Computed values

* Hf₂Zr₃In₃ in Immm, No. 71: r2SCAN ħω_p 2.64 eV, square root of the mean-square Fermi velocity 2.91 ×10⁵ m/s, figure of merit ρ_0λ 22.3 ×10⁻¹⁶ Ω m², minimum plasma frequency 2.35 eV, maximum plasma frequency 3.07 eV, figure of merit ρλ along the optimal transport axis 17.3 ×10⁻¹⁶ Ω m²
* ZnV₄S₈ in F4̄3m, No. 216: r2SCAN computed bandgap 0.65 eV
* Mn7F18 in P-1: r2SCAN+U average volume of manganese atoms by Bader partitioning 8.8 Å³, average volume of fluorine atoms by Bader partitioning 15.1 Å³
* SrMgAl₄ in P6/mmm, No. 191: r2SCAN average volume of strontium atoms by Bader partitioning 20.6 Å³, average volume of magnesium atoms by Bader partitioning 6.9 Å³, average volume of aluminum atoms by Bader partitioning 26.8 Å³
* WPdPt4 in Pmmm: r2SCAN average volume of tungsten atoms by Bader partitioning 12.7 Å³, average volume of palladium atoms by Bader partitioning 14.2 Å³, average volume of platinum atoms by Bader partitioning 16.1 Å³
* SrEu(OH)₂I₂ in Cm, No. 8: r2SCAN saturation magnetization 0.43 T
* VTeF₂ in P2/c, No. 13: r2SCAN+U+rVV10 ρλ product along the least favorable axis 535 ×10⁻¹⁶ Ω m²
* Cs4ThMo4O16 in P2/c: r2SCAN average volume of cesium atoms by Bader partitioning 35.2 Å³, average volume of thorium atoms by Bader partitioning 17.3 Å³, average volume of molybdenum atoms by Bader partitioning 11.2 Å³, average volume of oxygen atoms by Bader partitioning 17.7 Å³
* Zr5AlPb3 in P63/mcm: r2SCAN unscreened Drude ħω_p 2.70 eV, unscreened plasma energy (minimum over polarisation directions) 1.90 eV, lowest-energy plasmon 16.23 eV, solar absorptance of an opaque sample 48 %, T_vis of a 10 nm film 24 %, spectral extent of optical hyperbolicity 0.00 eV
* CaBi₂RhO₆ in P2₁/c, No. 14: r2SCAN N(E_F) 0.24 per eV per atom
* ScTi₃Ni₄ in R3̄m, No. 166: r2SCAN unscreened Drude ħω_p 2.87 eV, unscreened plasma energy (minimum over polarisation directions) 2.29 eV, lowest-energy plasmon 14.77 eV, solar absorptance of an opaque sample 44 %, T_vis of a 10 nm film 30 %, spectral extent of optical hyperbolicity 0.00 eV
* Ag₂AuGa in Pnma, No. 62: r2SCAN computed band gap with SOC 0.00 eV